Calculated properties

α-Al₂O₃ [R-3c], nearest-neighbor V_O–N_O pair, net spin 0 μB at charge +3 and 1 μB at charge +2, in a metastable form at charge +2 by HSE06 (remark: it has rearranged away from the named sites; a lower electronic state was found; other motions may carry the capture; the carrier moves to other atoms on the way, and a lower barrier may exist; one vibration describes it poorly; such barriers missed their lab check, and real ones can be far lower) => Marcus barrier for conduction-band electron capture by the +3 charge state 0.71 eV
OH-terminated α-cristobalite SiO₂(101) with 4.9 single Si-OH groups per nm², band of the rock of CH3 bonded to C (mixed with the Hf-N stretch of N bonded to two C and Hf; symmetric N-C stretch of CH2 bonded to C and N; the 5th highest in wavenumber of 7 such; one mode per cell) at the reacting site after the step O-H* + Hf(NEt2)4 → O-Hf(NEt2)3* + HNEt2, 1.6 nm² cell by PBEsol (remark: not checked against measurements; the product may have lower forms) => infrared intensity per cell for polarization perpendicular to the surface 5.9 km/mol
amorphous Ga-Zn oxide (Ga:Zn = 5:1), O atom (bonded to 3 Ga; 3.75 Å from the defect) at an O vacancy with one H 2.2 Å away (charge -1; as H on metal; the missing O was bonded to 2 Ga and 1 Zn; the metals nearest to the vacant site are Ga at 1.6 Å, Ga at 1.7 Å, Zn at 2.4 Å, Ga at 3.0 Å and Ga at 3.1 Å) by HSE06 on r2SCAN geometries (remark: such values missed their lab check; a learned potential made the glass; metals trap two of the electrons) => ¹⁷O quadrupole coupling C_Q (eQV_zz/h) 5.59 MHz
amorphous In-Ga-Zn oxide (In:Ga:Zn = 1:2:1), Ga atom (bonded to 4 O at 1.80 to 1.89 Å) (the lower in coupling of 2 such), defect-free, quenched sample 5 by r2SCAN (remark: such values missed their lab check; a learned potential made the glass) => ⁷¹Ga C_Q 17.6 MHz, EFG tensor asymmetry 0.57
interface model of orthorhombic Hf₀.₅Zr₀.₅O₂(100) on a-SiO₂, O atom (bonded to 1 Zr at 1.93 Å and 1 Hf at 1.94 Å with an angle of 126°; 2.5 Å from the defect's centre; 0.5 Å into the orthorhombic Hf0.5Zr0.5O2 from the interface) at an O vacancy (charge 0; 3.0 Å into the orthorhombic Hf0.5Zr0.5O2 from the interface) in a stack by HSE06 ΔSCF (remark: atoms' shifts narrowly missed their lab check; one small model of the interface; the alloy is an ordered stand-in) => O 1s core-level shift relative to the same atom in the defect-free structure -0.08 eV
initially clean Mo(110) with 7.2 Br atoms added per nm², recoil ejection of MoBr from the surface, kick along the outward normal to the group MoBr as a whole with ligands that it shared with its neighbours, which has 10 Mo-Mo, 1 Mo-Br and 2 Br-Mo bonds to the surface and whose Mo lies 2.07 Å below the highest atom, 0.84 nm² cell at 0 K by r2SCAN molecular dynamics (remark: this method missed its lab check on differences between elements' cohesive energies; it probably has to squeeze past another atom; the threshold for a recoil of one of its atoms alone could be quite different) => critical recoil energy 11.0 eV, threshold recoil energy as a multiple of the removal energy without relaxation 1.35
O interstitial near the amorphous Al₂O₃/amorphous SiO₂ interface, 2.0 Å into the amorphous Al2O3 from interface 1, bonded to 1 Al + 1 O at charge +1, bonded to 3 Al at charge -2, Fermi level at the VBM of amorphous Al2O3, against O2 molecules by HSE06 (remark: one site in one model; includes a wider rearrangement of the stack; not converged with the cell's size; not checked against measurements) => E_f (q = 0) 0.59 eV
cubic Zn₄SeS₃ [P-43m], Bi_Zn, an ordered alloy by DD-RSH-CAM => most positive thermodynamically stable charge state 2 e, lower limit of the stable charge states -1 e
argutite (GeO₂), Fe_Ge, charge +1, spin 3/2, about D2h symmetry, nucleus: O with 3 Ge at 1.87 to 1.90 Å, 3.44 Å from the atom with the most spin, mean of 4 alike by r2SCAN on HSE06 geometries => electric quadrupole interaction constant eQV_zz/h of O-17 7.89 MHz, Voronoi spin population of the atom 0.013 electrons
unbroken Al-O bond near the interface between amorphous Al₂O₃ and β-Ga₂O₃(-201), 1.1 Å into the amorphous Al2O3 from interface 2, total charge 0, reaction: Al-O + H2 → Al-H + H-O by HISS (remark: one path at one site in one model; not checked against measurements) => EIS − E(site⁰) − E(H₂, gas) 0.40 eV, ETS relative to neutral site + H₂(g) 1.60 eV, final-state energy, EFS, with the bare neutral site and H₂ in the gas phase as the energy zero 1.50 eV
reaction [TiO(OH)₄]²⁻ + C₇H₆O₃ ⇌ [Ti(C₇H₄O₃)(OH)₄]²⁻ + H₂O in aqueous solution, ligand, in any protonation state: salicylate by LC-ωPBE-D3(BJ)/SMD//B3LYP-D4 with no outer waters (remark: not checked against measurements, and ωB97M-V/SMD's mean absolute error on binding constants is 9.3 log units) => logarithm of the equilibrium constant (log_10 K) at 25 °C 12.0
adsorbed layer of F atoms on Al-terminated Ni₂Al₃(10-11), 1.21 nm² cell by rev-vdW-DF2 (remark: the surface itself rearranges; at best metastable in rev-vdW-DF2; may be far too high, as forms that rebuild the surface were set aside) => work function at an adsorbate density of 16.5 nm⁻² 5.26 eV, average net Bader charge on each adsorbate at 16.5 nm^-2 -0.92 e